At the r²SCAN level, an O atom (bonded to 2 Ga and 1 Zn; 3.91 Å from the defect) at interstitial H (charge -1; as a hydroxyl; nearest metals Ga at 2.4 Å, Ga at 2.5 Å, Zn at 2.5 Å, Zn at 3.2 Å and In at 3.4 Å) in amorphous InGaZnO4 of low density (4.75 g/cm³) (remark: not checked against measurements; a learned potential made the glass; metals trap two of the electrons, and in HSE06 such forms are almost never as stable as charge +1; includes a lasting rearrangement of the glass; without the cell's charged background, about 0.2 eV higher per unit of positive charge; with the core hole its sign may differ) shows an initial-state chemical shift of the O 1s binding energy from its mean in the defect-free film of 0.85 eV and an initial-state ΔBE(O 1s) vs. the same atom without the defect of 0.21 eV.